Calculated properties

## zinc blende AlP, vanadium on the Al site
DD-RSH-CAM results
distance from the V atom to its nearest neighbour, P (charge 0): 2.40 Å
displacement of the V atom from the lattice site (charge 0): 0.05 Å
distance from the V atom to its nearest neighbour, P (charge -1): 2.46 Å
displacement of the V atom from the lattice site (charge -1): 0.10 Å